Relaxed structures from a DFT study of these cases, among others:
- a parallel bilayer of GaSe-type AlS on GaS in AbbA BccB stacking; sites lettered from the bottom, anions in capitals, strained to a common lattice
- a parallel bilayer of GaSe-type AlS on GaS in AbbA CaaC stacking; sites lettered from the bottom, anions in capitals, strained to a common lattice
- a parallel bilayer of GaSe-type AlS on GaS midway between AbbA BccB and AbbA CaaC stacking; sites lettered from the bottom, anions in capitals, strained to a common lattice
- a parallel bilayer of GaSe-type AlS on GaS in AbbA AbbA stacking; sites lettered from the bottom, anions in capitals, strained to a common lattice
- a parallel bilayer of GaSe-type AlS on GaS sliding from AbbA BccB to AbbA CaaC stacking; sites lettered from the bottom, anions in capitals, strained to a common lattice
- a parallel bilayer of GaSe-type AlS on GaS with its upper layer shifted 1/6 of the cell's long diagonal from AbbA AbbA stacking; sites lettered from the bottom, anions in capitals, strained to a common lattice
- a parallel bilayer of GaSe-type AlS on GaS with its upper layer shifted 5/12 of the cell's long diagonal from AbbA AbbA stacking; sites lettered from the bottom, anions in capitals, strained to a common lattice
- a parallel bilayer of GaSe-type AlS on GaS with its upper layer shifted 7/12 of the cell's long diagonal from AbbA AbbA stacking; sites lettered from the bottom, anions in capitals, strained to a common lattice

They can include metastable forms, forms that only their symmetry keeps from distorting, and reference structures, such as a clean host or a free molecule. Many lattices were held, and may come from another functional.

A free-standing sheet (2 Ga and 2 S atoms), relaxed in r2SCAN+rVV10:
4
Lattice="3.0889 -1.7834 0 3.0889 1.7834 0 0 0 19" pbc="T T F"
S 0 0 7.2
Ga 2.059 0 8.281
Ga 2.059 0 10.719
S 0 0 11.8

A free-standing sheet (2 Al and 2 S atoms), relaxed in r2SCAN+rVV10:
4
Lattice="3.0889 -1.7834 0 3.0889 1.7834 0 0 0 19" pbc="T T F"
S 0 0 7.161
Al 2.059 0 8.205
Al 2.059 0 10.795
S 0 0 11.839

A free-standing sheet (2 Al, 2 Ga and 4 S atoms), relaxed in r2SCAN+rVV10:
8
Lattice="3.0889 -1.7834 0 3.0889 1.7834 0 0 0 27" pbc="T T F"
S 0 0 6.946
Ga 2.059 0 8.028
Ga 2.059 0 10.465
S 0 0 11.547
S 0 0 15.375
Al 2.059 0 16.42
Al 2.059 0 19.008
S 0 0 20.053

A free-standing sheet (2 Al, 2 Ga and 4 S atoms), relaxed in r2SCAN+rVV10 with the layers' lateral shift held:
8
Lattice="3.0889 -1.7834 0 3.0889 1.7834 0 0 0 27" pbc="T T F"
S 0.01 0 7.075
Ga 2.069 0 8.157
Ga 2.051 0 10.594
S 6.167 0 11.675
S 1.042 0 15.246
Al 3.098 0 16.291
Al 3.078 0 18.879
S 1.019 0 19.924

A free-standing sheet (2 Al, 2 Ga and 4 S atoms), relaxed in r2SCAN+rVV10:
8
Lattice="3.0889 -1.7834 0 3.0889 1.7834 0 0 0 27" pbc="T T F"
S 0 0 7.246
Ga 2.059 0 8.328
Ga 2.059 0 10.765
S 0 0 11.845
S 2.059 0 15.076
Al 4.119 0 16.12
Al 4.119 0 18.709
S 2.059 0 19.753

A free-standing sheet (2 Al, 2 Ga and 4 S atoms), relaxed in r2SCAN+rVV10 with the layers' lateral shift held:
8
Lattice="3.0889 -1.7834 0 3.0889 1.7834 0 0 0 27" pbc="T T F"
S 6.173 0 7.217
Ga 2.054 0 8.299
Ga 2.064 0 10.736
S 0.005 0 11.816
S 2.569 0 15.105
Al 4.63 0 16.149
Al 4.637 0 18.738
S 2.578 0 19.782

A free-standing sheet (2 Al, 2 Ga and 4 S atoms), relaxed in r2SCAN+rVV10 with the layers' lateral shift held:
8
Lattice="3.0889 -1.7834 0 3.0889 1.7834 0 0 0 27" pbc="T T F"
S 6.177 0 7.197
Ga 2.058 0 8.278
Ga 2.061 0 10.716
S 0.001 0 11.796
S 3.09 0 15.126
Al 5.15 0 16.169
Al 5.147 0 18.758
S 3.088 0 19.802

A free-standing sheet (2 Al, 2 Ga and 4 S atoms), relaxed in r2SCAN+rVV10 with the layers' lateral shift held:
8
Lattice="3.0889 -1.7834 0 3.0889 1.7834 0 0 0 27" pbc="T T F"
S 0.003 0 7.218
Ga 2.062 0 8.299
Ga 2.058 0 10.737
S 6.173 0 11.817
S 3.61 0 15.104
Al 5.668 0 16.148
Al 5.658 0 18.737
S 3.598 0 19.781

A free-standing sheet (2 Al, 2 Ga and 4 S atoms), relaxed in r2SCAN+rVV10:
8
Lattice="3.0889 -1.7834 0 3.0889 1.7834 0 0 0 27" pbc="T T F"
S 0 0 7.248
Ga 2.059 0 8.329
Ga 2.059 0 10.766
S 0 0 11.847
S 4.119 0 15.075
Al 0 0 16.118
Al 0 0 18.707
S 4.119 0 19.752

A free-standing sheet (2 Al, 2 Ga and 4 S atoms), relaxed in r2SCAN+rVV10 with the layers' lateral shift held:
8
Lattice="3.0889 -1.7834 0 3.0889 1.7834 0 0 0 27" pbc="T T F"
S 6.169 0 7.075
Ga 2.051 0 8.157
Ga 2.066 0 10.594
S 0.01 0 11.675
S 5.135 0 15.247
Al 1.02 0 16.291
Al 1.041 0 18.879
S 5.16 0 19.924

A free-standing sheet (2 Ga and 2 S atoms), relaxed in rev-vdW-DF2:
4
Lattice="3.103 -1.7915 0 3.103 1.7915 0 0 0 19" pbc="T T F"
S 0 0 7.173
Ga 2.069 0 8.274
Ga 2.069 0 10.726
S 0 0 11.827

A free-standing sheet (2 Al and 2 S atoms), relaxed in rev-vdW-DF2:
4
Lattice="3.103 -1.7915 0 3.103 1.7915 0 0 0 19" pbc="T T F"
S 0 0 7.144
Al 2.069 0 8.205
Al 2.069 0 10.795
S 0 0 11.856

A free-standing sheet (2 Al, 2 Ga and 4 S atoms), relaxed in rev-vdW-DF2:
8
Lattice="3.103 -1.7915 0 3.103 1.7915 0 0 0 27" pbc="T T F"
S 0 0 6.951
Ga 2.069 0 8.053
Ga 2.069 0 10.505
S 0 0 11.608
S 0 0 15.336
Al 2.069 0 16.398
Al 2.069 0 18.987
S 0 0 20.048

A free-standing sheet (2 Al, 2 Ga and 4 S atoms), relaxed in rev-vdW-DF2 with the layers' lateral shift held:
8
Lattice="3.103 -1.7915 0 3.103 1.7915 0 0 0 27" pbc="T T F"
S 0.013 0 7.076
Ga 2.081 0 8.177
Ga 2.058 0 10.63
S 6.192 0 11.732
S 1.05 0 15.212
Al 3.114 0 16.273
Al 3.09 0 18.862
S 1.021 0 19.923

A free-standing sheet (2 Al, 2 Ga and 4 S atoms), relaxed in rev-vdW-DF2:
8
Lattice="3.103 -1.7915 0 3.103 1.7915 0 0 0 27" pbc="T T F"
S 0 0 7.238
Ga 2.069 0 8.339
Ga 2.069 0 10.792
S 0 0 11.894
S 2.069 0 15.05
Al 4.137 0 16.111
Al 4.137 0 18.7
S 2.069 0 19.761

A free-standing sheet (2 Al, 2 Ga and 4 S atoms), relaxed in rev-vdW-DF2 with the layers' lateral shift held:
8
Lattice="3.103 -1.7915 0 3.103 1.7915 0 0 0 27" pbc="T T F"
S 6.2 0 7.212
Ga 2.062 0 8.314
Ga 2.075 0 10.766
S 0.006 0 11.868
S 2.58 0 15.076
Al 4.651 0 16.136
Al 4.659 0 18.726
S 2.591 0 19.787

A free-standing sheet (2 Al, 2 Ga and 4 S atoms), relaxed in rev-vdW-DF2 with the layers' lateral shift held:
8
Lattice="3.103 -1.7915 0 3.103 1.7915 0 0 0 27" pbc="T T F"
S 6.204 0 7.185
Ga 2.067 0 8.286
Ga 2.071 0 10.739
S 0.001 0 11.841
S 3.104 0 15.103
Al 5.173 0 16.164
Al 5.17 0 18.753
S 3.102 0 19.814

A free-standing sheet (2 Al, 2 Ga and 4 S atoms), relaxed in rev-vdW-DF2 with the layers' lateral shift held:
8
Lattice="3.103 -1.7915 0 3.103 1.7915 0 0 0 27" pbc="T T F"
S 0.004 0 7.215
Ga 2.072 0 8.316
Ga 2.066 0 10.769
S 6.201 0 11.87
S 3.628 0 15.073
Al 5.695 0 16.134
Al 5.682 0 18.723
S 3.613 0 19.784

A free-standing sheet (2 Al, 2 Ga and 4 S atoms), relaxed in rev-vdW-DF2:
8
Lattice="3.103 -1.7915 0 3.103 1.7915 0 0 0 27" pbc="T T F"
S 0 0 7.24
Ga 2.069 0 8.342
Ga 2.069 0 10.794
S 0 0 11.896
S 4.137 0 15.048
Al 0 0 16.108
Al 0 0 18.698
S 4.137 0 19.759

A free-standing sheet (2 Al, 2 Ga and 4 S atoms), relaxed in rev-vdW-DF2 with the layers' lateral shift held:
8
Lattice="3.103 -1.7915 0 3.103 1.7915 0 0 0 27" pbc="T T F"
S 6.195 0 7.076
Ga 2.058 0 8.178
Ga 2.078 0 10.63
S 0.013 0 11.733
S 5.156 0 15.211
Al 1.022 0 16.273
Al 1.049 0 18.862
S 5.186 0 19.922

A free-standing sheet (2 Ga and 2 S atoms), relaxed in optB86b-vdW:
4
Lattice="3.0974 -1.7883 0 3.0974 1.7883 0 0 0 19" pbc="T T F"
S 0 0 7.173
Ga 2.065 0 8.276
Ga 2.065 0 10.724
S 0 0 11.827

A free-standing sheet (2 Al and 2 S atoms), relaxed in optB86b-vdW:
4
Lattice="3.0973 -1.7883 0 3.0973 1.7883 0 0 0 19" pbc="T T F"
S 0 0 7.14
Al 2.065 0 8.205
Al 2.065 0 10.795
S 0 0 11.86

A free-standing sheet (2 Al, 2 Ga and 4 S atoms), relaxed in optB86b-vdW:
8
Lattice="3.0974 -1.7883 0 3.0974 1.7883 0 0 0 27" pbc="T T F"
S 0 0 6.95
Ga 2.065 0 8.054
Ga 2.065 0 10.502
S 0 0 11.607
S 0 0 15.328
Al 2.065 0 16.394
Al 2.065 0 18.983
S 0 0 20.048

A free-standing sheet (2 Al, 2 Ga and 4 S atoms), relaxed in optB86b-vdW with the layers' lateral shift held:
8
Lattice="3.0974 -1.7883 0 3.0974 1.7883 0 0 0 27" pbc="T T F"
S 0.013 0 7.073
Ga 2.078 0 8.177
Ga 2.054 0 10.625
S 6.18 0 11.729
S 1.048 0 15.206
Al 3.109 0 16.271
Al 3.084 0 18.86
S 1.018 0 19.925

A free-standing sheet (2 Al, 2 Ga and 4 S atoms), relaxed in optB86b-vdW:
8
Lattice="3.0974 -1.7883 0 3.0974 1.7883 0 0 0 27" pbc="T T F"
S 0 0 7.234
Ga 2.065 0 8.337
Ga 2.065 0 10.786
S 0 0 11.89
S 2.065 0 15.045
Al 4.13 0 16.11
Al 4.13 0 18.7
S 2.065 0 19.765

A free-standing sheet (2 Al, 2 Ga and 4 S atoms), relaxed in optB86b-vdW with the layers' lateral shift held:
8
Lattice="3.0974 -1.7883 0 3.0974 1.7883 0 0 0 27" pbc="T T F"
S 6.188 0 7.206
Ga 2.058 0 8.309
Ga 2.071 0 10.758
S 0.007 0 11.861
S 2.575 0 15.074
Al 4.642 0 16.139
Al 4.651 0 18.728
S 2.586 0 19.793

A free-standing sheet (2 Al, 2 Ga and 4 S atoms), relaxed in optB86b-vdW with the layers' lateral shift held:
8
Lattice="3.0974 -1.7883 0 3.0974 1.7883 0 0 0 27" pbc="T T F"
S 6.193 0 7.179
Ga 2.063 0 8.282
Ga 2.067 0 10.731
S 0.001 0 11.835
S 3.098 0 15.1
Al 5.164 0 16.166
Al 5.161 0 18.755
S 3.096 0 19.82

A free-standing sheet (2 Al, 2 Ga and 4 S atoms), relaxed in optB86b-vdW with the layers' lateral shift held:
8
Lattice="3.0974 -1.7883 0 3.0974 1.7883 0 0 0 27" pbc="T T F"
S 0.004 0 7.208
Ga 2.069 0 8.312
Ga 2.062 0 10.76
S 6.189 0 11.863
S 3.621 0 15.072
Al 5.685 0 16.137
Al 5.672 0 18.725
S 3.607 0 19.791

A free-standing sheet (2 Al, 2 Ga and 4 S atoms), relaxed in optB86b-vdW:
8
Lattice="3.0974 -1.7883 0 3.0974 1.7883 0 0 0 27" pbc="T T F"
S 0 0 7.237
Ga 2.065 0 8.34
Ga 2.065 0 10.789
S 0 0 11.892
S 4.13 0 15.043
Al 0 0 16.108
Al 0 0 18.697
S 4.13 0 19.762

A free-standing sheet (2 Al, 2 Ga and 4 S atoms), relaxed in optB86b-vdW with the layers' lateral shift held:
8
Lattice="3.0974 -1.7883 0 3.0974 1.7883 0 0 0 27" pbc="T T F"
S 6.183 0 7.074
Ga 2.053 0 8.177
Ga 2.074 0 10.626
S 0.014 0 11.73
S 5.145 0 15.205
Al 1.019 0 16.271
Al 1.047 0 18.86
S 5.178 0 19.925

A free-standing sheet (2 Al and 2 S atoms), relaxed in LDA:
4
Lattice="3.0509 -1.7615 0 3.0509 1.7615 0 0 0 19" pbc="T T F"
S 0 0 7.146
Al 2.034 0 8.213
Al 2.034 0 10.787
S 0 0 11.854

A free-standing sheet (2 Al, 2 Ga and 4 S atoms), relaxed in LDA:
8
Lattice="3.0509 -1.7615 0 3.0509 1.7615 0 0 0 27" pbc="T T F"
S 0 0 6.997
Ga 2.034 0 8.084
Ga 2.034 0 10.493
S 0 0 11.582
S 0 0 15.294
Al 2.034 0 16.363
Al 2.034 0 18.935
S 0 0 20.003

A free-standing sheet (2 Al, 2 Ga and 4 S atoms), relaxed in LDA with the layers' lateral shift held:
8
Lattice="3.0509 -1.7615 0 3.0509 1.7615 0 0 0 27" pbc="T T F"
S 0.007 0 7.127
Ga 2.041 0 8.214
Ga 2.028 0 10.623
S 6.093 0 11.712
S 1.028 0 15.164
Al 3.059 0 16.232
Al 3.042 0 18.806
S 1.008 0 19.873

A free-standing sheet (2 Al, 2 Ga and 4 S atoms), relaxed in LDA:
8
Lattice="3.0509 -1.7615 0 3.0509 1.7615 0 0 0 27" pbc="T T F"
S 0 0 7.326
Ga 2.034 0 8.413
Ga 2.034 0 10.822
S 0 0 11.91
S 2.034 0 14.965
Al 4.068 0 16.033
Al 4.068 0 18.607
S 2.034 0 19.674

A free-standing sheet (2 Al, 2 Ga and 4 S atoms), relaxed in LDA with the layers' lateral shift held:
8
Lattice="3.0509 -1.7615 0 3.0509 1.7615 0 0 0 27" pbc="T T F"
S 6.097 0 7.292
Ga 2.029 0 8.379
Ga 2.039 0 10.788
S 0.005 0 11.876
S 2.537 0 14.999
Al 4.573 0 16.067
Al 4.58 0 18.641
S 2.547 0 19.708

A free-standing sheet (2 Al, 2 Ga and 4 S atoms), relaxed in LDA with the layers' lateral shift held:
8
Lattice="3.0509 -1.7615 0 3.0509 1.7615 0 0 0 27" pbc="T T F"
S 6.1 0 7.263
Ga 2.032 0 8.35
Ga 2.036 0 10.759
S 0.001 0 11.847
S 3.053 0 15.028
Al 5.087 0 16.096
Al 5.083 0 18.67
S 3.049 0 19.737

A free-standing sheet (2 Al, 2 Ga and 4 S atoms), relaxed in LDA with the layers' lateral shift held:
8
Lattice="3.0509 -1.7615 0 3.0509 1.7615 0 0 0 27" pbc="T T F"
S 0.003 0 7.294
Ga 2.037 0 8.382
Ga 2.033 0 10.791
S 6.098 0 11.879
S 3.567 0 14.997
Al 5.6 0 16.065
Al 5.586 0 18.638
S 3.552 0 19.705

A free-standing sheet (2 Al, 2 Ga and 4 S atoms), relaxed in LDA:
8
Lattice="3.0509 -1.7615 0 3.0509 1.7615 0 0 0 27" pbc="T T F"
S 0 0 7.331
Ga 2.034 0 8.418
Ga 2.034 0 10.827
S 0 0 11.915
S 4.068 0 14.96
Al 0 0 16.028
Al 0 0 18.602
S 4.068 0 19.669

A free-standing sheet (2 Al, 2 Ga and 4 S atoms), relaxed in LDA with the layers' lateral shift held:
8
Lattice="3.0509 -1.7615 0 3.0509 1.7615 0 0 0 27" pbc="T T F"
S 6.095 0 7.127
Ga 2.028 0 8.215
Ga 2.039 0 10.624
S 0.008 0 11.712
S 5.073 0 15.164
Al 1.008 0 16.232
Al 1.027 0 18.805
S 5.095 0 19.872

A free-standing sheet (2 Al, 2 Ga and 4 S atoms), relaxed in r2SCAN+rVV10 with the layers' lateral shift held:
8
Lattice="3.0889 -1.7834 0 3.0889 1.7834 0 0 0 27" pbc="T T F"
S 3.088 1.773 7.146
Ga 2.058 -0.01 8.228
Ga 2.061 0.008 10.665
S 3.09 -1.772 11.746
S 3.089 0.432 15.176
Al 5.149 0.436 16.22
Al 5.147 0.458 18.809
S 3.088 0.458 19.854
